formula, symmetry, functional, field gradient Vzz (Tl) [×10²¹ V/m²], field gradient's asymmetry (Tl), field gradient Vzz (N) [×10²¹ V/m²], field gradient's asymmetry (N), quadrupole coupling size (N) [MHz], highest NQR line (N) [MHz]
N2Sc3Tl, "P63/mmc, no. 194", r2SCAN, -71.8, 0.00, 0.30, 0.00, 0.150, 0.113